Computed values

MgSn(BO₃)₂ (R3̄), antisite tin on the magnesium sublattice
functional: r²SCAN with HSE06 band edges
remark: further charges may be stable
transition level above valence band (+2/0): 4.01 eV
transition level below conduction band (+2/0): 1.83 eV

PtOF₂ (Pca2₁), substitutional sulfur impurity at the oxygen site
functional: HSE06
transition level above valence band (+1/0): 0.36 eV
transition level below conduction band (+1/0): 2.05 eV

Pd(NO3)2 (P21/c), interstitial Li, in equilibrium with the phases into which the crystal would decompose
functional: r²SCAN+rVV10 with HSE06 band edges
remark: further charges may be stable
formation energy with Fermi level in mid gap: 2.53 eV

cubic Y2O3 (Ia-3), C on O's site, in the growth that favours it most
functional: r²SCAN with HSE06 band edges
remark: further charges may be stable
formation energy with Fermi level at valence band top (charge +4): -7.23 eV
formation energy with Fermi level at valence band top (charge +3): -4.81 eV
formation energy with Fermi level at valence band top (charge +2): -2.39 eV
formation energy with Fermi level at valence band top (charge +1): 0.69 eV
formation energy with Fermi level at valence band top (charge 0): 3.55 eV
formation energy with Fermi level at valence band top (charge -1): 6.97 eV

Ca₅ZnO₆ (C2/m), calcium monovacancy, 2a site at (0, 0, 0)
functional: r²SCAN with HSE06 band edges
remark: further charges may be stable
unpaired electrons (charge +2): 0.00
unpaired electrons (charge -1): 1
unpaired electrons (charge -2): 0.00

SrTa2V2O11 (Cm), (001) surface, ending in half a plane of SrO2 over V, from the bulk band edges
functional: r²SCAN
ionization energy: 6.07 eV

Heusler Co₂HfGa, (110) surface, terminated by Co₂HfGa over Co₂HfGa
functional: r²SCAN
outer atoms move out from slab middle (Co): -0.05 Å
outer atoms move out from slab middle (Hf): 0.02 Å
outer atoms move out from slab middle (Ga): 0.00 Å

MgGaN (P4/nmm), (001) surface, terminated by Ga over N
functional: r²SCAN
outer atoms move out from slab middle (Ga): 0.04 Å

YZr₂N₃ (I4/mmm), (101) surface, terminated by a half layer of Y over N
functional: r²SCAN
work function: 2.80 eV

NiNb₄S₈ (P6₃/mmc)
functional: r²SCAN
volume: 17.9 Å³ per atom

Sc3SnB (Pm-3m), neutral Sc vacancy, Sc-rich
functional: r²SCAN
unrelaxed formation energy: 4.41 eV
change of net moment: 0.0 μB

tetradymite-type Bi₂Te₂Se, neutral bismuth monovacancy, Bi-rich conditions
functional: r²SCAN+rVV10
remark: ends as Te on Bi's site beside a vacancy of Te
unrelaxed formation energy: 2.87 eV

TaSe5 (Cmcm), (010) surface, ending in 2 Se over Se
functional: r²SCAN+rVV10
outer atoms move out from slab middle (Se): 0.01 Å

BiAsO4 (P21/c), (010) surface, ending in half a plane of O over O, BiO, As, O, O, As, BiO, O, 2 O and O
functional: r²SCAN
outer atoms move out from slab middle (O): -0.23 Å

monoclinic gadolinium(III) oxide, neutral gadolinium monovacancy, Wyckoff position 4i (0.47, 0, 0.19), Gd-rich limit
functional: r²SCAN
unrelaxed formation energy: 14.52 eV
change of net moment: 6 μB

body-centered cubic vanadium, (211) surface, terminated by a half layer of V over V
functional: r²SCAN
tensile surface stress averaged over directions: 2.0 N/m

SrLa₂Ta₂N₆ (I4/mmm), (101) surface, terminated by TaN over N
functional: r²SCAN
outer atoms move out from slab middle (Ta): -0.17 Å
outer atoms move out from slab middle (N): 0.12 Å

cubic BAs (F-43m), Be on B's site next to Be on B's site
functional: r²SCAN
transition level above valence band (-1/-2): 0.34 eV

Gd₁.₂₅In₀.₇₅O₃ (Ia3̄), random solid solution
functional: r²SCAN
mean nearest neighbour distances (In–O): 2.23 Å
mean nearest neighbour distances (Gd–O): 2.31 Å

hafnon (hafnium orthosilicate), substitutional fluorine impurity at the oxygen site complexed with a silicon monovacancy
functional: r²SCAN
remark: F_O–v_Si can rearrange into a lower defect; v_Si(-4) may not be converged; v_Si can rearrange into a lower defect
binding energy (positive if they attract) (F_O(+1) + v_Si(-4) → F_O–v_Si(-3)): 3.43 eV

δ-molybdenum mononitride (P6₃mc), (101̄1) surface, terminated by N over N and 4 Mo and, on the other side, terminated by 2 N over 4 Mo
functional: r²SCAN
mean surface energy: 2.33 J/m²
mean tensile surface stress averaged over directions: 3.6 N/m

Al₀.₇₄₅Ga₀.₂₅₅As (F4̄3m), random solid solution
functional: r²SCAN
mixing energy: 2.5 meV/atom
interaction parameter: 0.026 eV per shared site
density: 4.10 g/cm³
volume above Vegard's law: 0.0 %

monoclinic hafnium dioxide (P2₁/c), substitutional barium impurity at the hafnium site complexed with a substitutional nitrogen impurity at the oxygen site
functional: HSE06
binding energy (positive if they attract) (Fermi level at mid-gap): -0.27 eV
binding energy (positive if they attract) (Fermi level at the conduction band's bottom): -0.87 eV

Ca3AlP3 (Pnma), Ca on Al's site, in the growth that favours it most
functional: r²SCAN with HSE06 band edges
remark: further charges may be stable
formation energy with Fermi level in mid gap: 0.96 eV

BaHgSe₂ (Pmc2₁), substitutional lithium impurity at the mercury site, Wyck. 2b, frac. coords. 0.5 0.14 0.51
functional: r²SCAN+rVV10 with HSE06 band edges
transition level above valence band (+1/0): 0.36 eV
transition level below conduction band (+1/0): 1.21 eV
transition level above valence band (0/-1): 0.45 eV
transition level below conduction band (0/-1): 1.11 eV

Na₃CoO₃ (P1̄), (001) surface, terminated by Na over O
functional: r²SCAN+U
moment within spheres of topmost atoms (Co): 2.69 μB

BaMg₂Bi₂ (P3̄m1), substitutional lithium impurity at the magnesium site, growth conditions most conducive to defect formation
functional: r²SCAN+rVV10 with HSE06 band edges
formation energy with Fermi level in mid gap: 0.15 eV

Cu3Au-type TiZn₃, (110) surface, terminated by a half layer of Zn over TiZn
functional: r²SCAN
tensile surface stress averaged over directions: 0.7 N/m

SrCu2GeS4 (P3221), interstitial H
functional: HSE06
transition level above valence band (+1/-1): 0.93 eV
transition level below conduction band (+1/-1): 1.46 eV

C₁₀H₁₂FeN₆O₂PdS₄ (P1̄), (011) surface, terminated by C over H
functional: r²SCAN+rVV10
tensile surface stress averaged over directions: 0.5 N/m

ErPdAs (Pnma), isolated Sb solute atom
functional: r²SCAN
remark: it replaces As
heat of solution at saturation: 0.64 eV
change of volume: 8.7 Å³ per solute atom

AgCuCdGeSe₄ (I4̄), substitutional strontium impurity at the silver site, growth conditions most conducive to defect formation
functional: r²SCAN+rVV10 with HSE06 band edges
remark: further charges may be stable
formation energy with Fermi level in mid gap: 1.55 eV